Calculated properties

When orthorhombic V5Sn (Cmmm) is calculated with r2SCAN, the cell volume per atom is 14 Å³ per atom.